Simulation summary

(100)-oriented Al₄Co₂CuRu surface [I4/mmm, #139], 9.8-Å-thick slab
functional: HSE03
net magnetic moment: 0.3 μB per atom

EuGa₄ [I4/mmm, #139], neutral Ga(Eu), supercell of 25 atoms, under gallium-rich conditions
functional: HSE06
remark: doubtful: it includes the strain energy of another functional's geometry
formation energy: 0.6 eV

cubic perovskite BaFeO₃, Cs(Ba), 1 in every 8 substituted
functional: optB88-vdW
net spin moment of the cell: 28.32 μB
largest spin moment on one atom: 2.813 μB

In₂PdRh [P4/mmm, #123], Cd(In), 1 in every 16 substituted
functional: PET-OMat-S (machine-learned potential)
substitution energy: 0.1 eV

MgSc3In2 [P-3m1], (10-10) surface, 12.9 Å film
functional: GGA-PBEsol
density of states within about 0.2 eV of the Fermi level: 0.981 states/eV per atom

Li4CaSb2 [R-3m]
functional: TASK
hole mass (harmonic mean over directions): 0.342 m_e

NbNiSi₂ [P4/nmm, #129]
functional: TM
remark: doubtful: it includes the strain energy of another functional's geometry
formation energy: -0.7 eV per atom

NaTaO₃ (sodium metatantalate) [Cmcm, #63], neutral V(O) (site 3 of 3), 40-atom supercell
functional: HSE06
calculated gap between filled and empty levels: 0.000 eV
largest spin moment on one atom: 0.194 μB

ordered Sc₀.₂₅Ga₀.₅Al₀.₂₅N [P-4m2, #115], neutral V(Sc), 32-atom supercell
functional: DD-RSH-CAM
calculated widest gap near the Fermi level: 1.056 eV
calculated gap between filled and empty levels: 0.000 eV
net spin moment of the cell: 1 μB
largest spin moment on one atom: 0.194 μB

Fe3Ni3Pt8In2 [Fmm2]
functional: HSE06
density of states within about 0.4 eV of the Fermi level: 0.305 states/eV per atom
spin polarisation near the Fermi level: -29.05 %
largest spin moment on one atom: 3.737 μB

(110)-oriented Br₆Cs₂NaTi surface [Fm-3m, #225], 11.5-Å-thick slab
functional: r²SCAN
net magnetic moment: 0.1 μB per atom

AgS2 [Pa-3], (001) surface, 15.3 Å film
functional: LDA
density of states within about 0.2 eV of the Fermi level: 0.494 states/eV per atom

(10-10)-oriented Al₃Cu₃Ni₂ surface [P-62m, #189], 5.6-Å-thick slab
functional: HSEsol
remark: doubtful: it includes the strain energy of another functional's geometry
surface energy: 2.2 J/m²

HfZr3N2 [Cmmm], neutral N vacancy (site 1 of 3), 24-atom cell, from the pure elements
functional: HSE06
remark: doubtful: it includes the strain energy of another functional's geometry
formation energy: 4.2 eV

As₂Ga₃P [Pm, #6], neutral Ga(As) (site 2 of 4), 24-atom supercell, elemental reference states
functional: BEEF-vdW
remark: doubtful
formation energy: 1.6 eV

ordered Cs₀.₅K₀.₅MgSb₀.₅As₀.₅ [Imm2, #44]
functional: LDA
hole mass (harmonic mean over directions): 0.529 m_e

CrO₅PZn [P-1, #2], neutral V(Zn), 32-atom supercell
functional: PBEsol+DMFT
largest lasting moment of a d shell in the paramagnet: 2.915 μB
largest instantaneous moment of a d shell: 3.066 μB

ordered Ge₀.₅Si₂Sn₀.₅C₂ [Cm, #8]
functional: rev-vdW-DF2
density of states within about 0.4 eV of the Fermi level: 0.108 states/eV per atom

AgHg₂InTe₄ [I-42m, #121], Bi(Te), 1 in every 16 substituted
functional: r2SCAN+D3(BJ)
remark: doubtful: it includes the strain energy of another functional's geometry
substitution energy: 1.3 eV

(100)-oriented Ba₃Ge₂In₂ surface [Immm, #71], 11.2-Å-thick slab
functional: MS-B86bl
work function: 2.9 eV

Fe4Pd5 [I4/mmm], Mn substituting for Fe, 1 in 12
functional: GGA-PBEsol
remark: doubtful: the result may have an error that comes from the set-up or the analysis
substitution energy: 0.0 eV

AlAs₆In₅ [Pm, #6]
functional: DD-RSH-CAM
calculated widest gap near the Fermi level: 0.696 eV
calculated gap between filled and empty levels: 0.696 eV

K₂Nb₃O₉Rb [P3m1, #156]
functional: GGA-PBEsol
shear modulus (Hill average): 41.21 GPa
Young's modulus (Hill average): 111.1 GPa
highest zone-centre vibration of the computed cell: 861.1 cm⁻¹
energy of mixing from KNbO3 and RbNbO3 in the R3m structure: 1.652 meV/atom
Poisson's ratio (Hill average): 0.348
longitudinal speed of sound in a polycrystal: 5.960 km/s

(100)-oriented AuFrSe surface [Cmcm, #63], 14.6-Å-thick slab
functional: sX-LDA
remark: doubtful: it includes the strain energy of another functional's geometry
surface energy: 0.2 J/m²